Crystal; System; Theory; Hf Bader charge (one atom, 2.9 Å from the defect center) [e]; Hf Bader charge (one atom, 3.1 Å from the defect center) [e]; Mean Bader charge on 3 O atoms at 3.2 Å from the defect centre [e]; O Bader charge (one atom, 3.4 Å from the defect center) [e]; O Bader charge (one atom, 3.5 Å from the defect center) [e]; O Bader charge (one atom, 3.6 Å from the defect center) [e]
monoclinic HfO2; pair made of strontium incorporated on the hafnium sublattice and sulfur incorporated on the oxygen sublattice, q = 0, 3-fold coordinated O site, host O–Hf bond lengths 2.04–2.14 Å; DFT (r2SCAN); 2.52; 2.62; -1.33; -1.34; -1.34; -1.34